Calculated properties

Se on N's site in wurtzite AlN [P63mc] (charge 0, spin 1/2, about Cs symmetry, nucleus: N with 4 Al at 1.86 to 1.90 Å, 1.88 Å from the atom with the most spin, mean of 2 alike) was studied in r2SCAN on HSE06 geometries, where its quadrupole coupling eQVzz/h of ¹⁴N equals -0.61 MHz and its net spin on the atom (in its Voronoi cell) equals 0.057 electrons.